DFT results

With r²SCAN, we obtain for Cl at a Σ17(530)[001] STGB of bcc W (area per solute atom of 0.88 nm²) (remark: not checked against measurements) a free-surface segregation energy, ΔE_seg^FS, relative to substitutional solute in bulk W, for the lowest-energy site on either fracture surface (negative = segregation favored) of -7.90 eV.